Within r²SCAN, K3B6O10Cl (R3m) is found to have a cohesive energy per atom of 6.03 eV per atom.

Within r2SCAN+rVV10, trippkeite (CuAs2O4) is found to have a cohesive energy per atom of 4.25 eV per atom.

Within r2SCAN+rVV10, C15 ZrZn2 (Fd-3m) is found to have a cohesive energy per atom of 3.50 eV per atom.

InBr (Cmcm) (on the r2SCAN+rVV10 structure) was studied in AFQMC, where its cohesive energy per atom equals 2.82 eV per atom.